First-principles data

Task: estimate the r²SCAN result for an O atom (bonded to 2 In and 1 Ga; 3.13 Å from the defect) at an O vacancy (charge 0; the missing O was bonded to 2 In and 1 Ga; nearest metals Ga at 1.7 Å, In at 2.0 Å, In at 2.5 Å, Zn at 2.9 Å and In at 3.0 Å) in amorphous InGaZnO4 (cooled at 270 K/ps) (remark: not checked against measurements; a learned potential made the glass; with the core hole its sign may differ).
Answer: initial-state O 1s binding energy relative to the average for oxygen in the defect-free film 0.07 eV and initial-state O 1s core-level binding energy shift relative to the same atom in the defect-free structure -0.08 eV